Calculated properties

formula & space group & case & method & remark & substitution energy [eV] \\
\hline
Na2SrSnCl6 & R3, No. 146 & K_Na defect (site 1 of 2), 1 in 8 & SevenNet-0 (machine-learned potential) & - & -0.2 \\
ordered W0.75Mo0.25S0.75Se1.25 & Pm, No. 6 & Sb_Mo defect, 1 in 4 & DFT-HSE06 & doubtful: it includes the strain energy of another functional's geometry & 5.4 \\